Calculated properties

r2SCAN meta-GGA predicts that the (10-10) surface of hafnium vanadium arsenide Hf6VAs2 (space group P-62m, No. 189) (12.7 Å thick layer) has a computed band gap of 0.00 eV. HSE12 gives the (11-20) intermetallic CoPt2Pd surface (space group R-3m, No. 166) (8.1 Å thick layer) a computed band gap of 0.00 eV. BEEF-vdW predicts that the (100) surface of Ca2CdSb2 (space group Cmc21) (9.2 Å film) has a computed band gap of 0.65 eV. HSE12s predicts that a thin (001)-oriented layer of intermetallic NbV2Ga2 (thickness ≈ 10 Å, indexed as {110} in the underlying tetragonal cell, Ta substituted for the outermost V) has a computed band gap of 0.00 eV. DFT-LDA predicts that a (100) film of TiIrAl2 (about 8 Å thick, with Pt for the outermost Al) has a computed band gap of 0.00 eV. HISS+SOC predicts that lithium cadmium borate (space group P-1, No. 2) has a computed band gap of 5.18 eV. PBEsol0 gives Ca3PbGe2O8 (space group C2, No. 5) a computed band gap of 4.90 eV. HSE06 hybrid DFT gives the (001) surface of rhodium boride Rh2B (space group Pnnm, No. 58) (7.9 Å thick layer) a computed band gap of 0.00 eV. HSEsol+SOC predicts that a thin (100)-oriented layer of intermetallic W5Mo4 (≈9 Å thick, W → Ru substitution at the outermost W sites) has a computed band gap of 0.00 eV. HSE06 hybrid DFT gives the (10-10) surface of scandium vanadium boride ScV2B6 (space group P6/mmm, No. 191) (4.5 Å thick layer) a computed band gap of 0.00 eV. AM05 gives intermetallic TiHf6Zr2 (space group Amm2, No. 38) a computed band gap of 0.00 eV. HISS+SOC predicts that the (001) surface of cesium potassium oxide CsKO (space group C2/m, No. 12) (13.5 Å thick layer) has a computed band gap of 1.84 eV.